Simulation summary

According to ωB97X-D3(BJ), the gas-phase oxidative addition Rh(hfac)(CO)2 + NH3 → RhH(hfac)(NH2)(CO)2 (hfac: hexafluoroacetylacetonate) has a Hirshfeld charge on the Rh in the first reactant of 0.25 e, a N-H distance (reacting bond in the second reactant) of 1.01 Å, a N-H Mayer bond order (reacting bond in the second reactant) of 1.00 and a Hirshfeld charge on the N in the second reactant of -0.33 e.
At the ωB97X-D3(BJ) level, the gas-phase oxidative addition RhCp + PH3 → RhH(PH2)Cp shows a Hirshfeld charge on the Rh in the first reactant of 0.23 e, a P-H distance (reacting bond in the second reactant) of 1.42 Å, a P-H Mayer bond order (reacting bond in the second reactant) of 0.98 and a Hirshfeld charge on the P in the second reactant of 0.02 e.